{"formula": "Ta2Fe3Ga", "sg": "P63/mmc", "xc": "DFT (PBEsol)", "remark": "without LO-TO splitting", "maximum zone-center phonon frequency (no LO-TO splitting) [cm-1]": 383}
{"formula": "MgY2CoO6", "sg": "R-3", "xc": "DFT (PBEsol)", "remark": "without LO-TO splitting", "maximum zone-center phonon frequency (no LO-TO splitting) [cm-1]": 702}
{"formula": "ZrAuIn", "sg": "P63/mmc", "xc": "DFT (PBEsol)", "remark": "without LO-TO splitting", "maximum zone-center phonon frequency (no LO-TO splitting) [cm-1]": 178}
{"formula": "CuAl8", "sg": "I4/mmm", "xc": "PET-OMAD-S (machine-learned potential)", "remark": "without LO-TO splitting", "maximum zone-center phonon frequency (no LO-TO splitting) [cm-1]": 311}